Ge1 Mg4 O8 Si1 [F-43m] was studied in GGA-PBEsol, where its CBM effective mass equals 0.36 m_e.